Simulation summary

formula; case; functional; remark; transition level above valence band of 4H-SiC (+1/0) [eV]; transition level above valence band of 4H-SiC (0/-1) [eV]
C_Si + F near the 4H-SiC/SiO2 interface (polar faces); 3.2 Å into the 4H-SiC from interface 1, the Si face, (0001), of 4H-SiC against SiO2; TASK; "one site in one model; its depth differs with its charge; the same calculation in HSE06 missed its lab check"; 1.61; 2.33